Sn5Pb3Si2 [Imm2, no. 44], under biaxial strain of -4.5% in the (010) plane; PBEsol (remark: doubtful); strain energy Es 26.83 meV/atom
Rb2NaNF6 [Fm-3m, no. 225]; r2SCAN; atomic volume 13.9 Å^3/atom
Cs2SnPbSe6 [P1, no. 1]; PBEsol; conduction-band effective mass 0.49 mₑ
Ni2Ag3 [I4/mmm, no. 139]; EAM (force field); incompressibility 108 GPa
InF3 [R-3c, no. 167], under biaxial strain of +1.5% in the (0001) plane, other dimensions fixed; LDA; calculated band gap 3.95 eV [experiment: unstrained InF3 (R-3c): band gap = 8.2 eV]
Hf2Si [I4/mcm, no. 140], +3% strain along the [100] axis, no transverse cell relaxation; r2SCAN; mean nearest-neighbour (NN) spacing 2.735 Å; distance from silicon to the closest atom in its first coordination shell 2.584 Å; d_max from Si to its first coordination shell 2.833 Å
Pd2Se3 [R-3m, no. 166], 2 GPa; HSE06; near-Fermi-level density of states (DOS, window half-width ≈ 0.2 eV) 0.426 states/eV per atom
CaSnC2O6 [R-3, no. 148], under biaxial strain of -1.5% in the (0001) plane; PBEsol; harmonic average of the effective mass of holes over crystal directions 2.414 mₑ; strain energy Es 2.044 meV/atom; average in-plane stress (σxx + σyy)/2 (tensile > 0) -1.532 GPa